r²SCAN with HSE06 band edges predicts that N on O's site in BaBiSbO6 (space group P-31c) has an ε(+3/+2) − E_v of 0.66 eV, an E_c − ε(+3/+2) of 2.70 eV, an ε(+2/+1) − E_v of 1.50 eV, an E_c − ε(+2/+1) of 1.86 eV, an ε(+1/0) − E_v of 2.14 eV and a donor ionization energy (+1/0) of 1.21 eV.

r2SCAN meta-GGA predicts that the (110) facet of B2 HoCd (outermost layer HoCd, subsurface HoCd) has an E_surf of 1.11 J/m².

r2SCAN meta-GGA predicts that ST12 Ge has a shortest Ge–Ge bond length of 2.48 angstrom.

r²SCAN with HSE06 band edges predicts that N on the S site (N_S) in pyrite-type CdS2 (defect formation energy minimized over growth conditions) (remark: further charges may be stable) has a defect formation energy at mid-gap of 3.09 eV.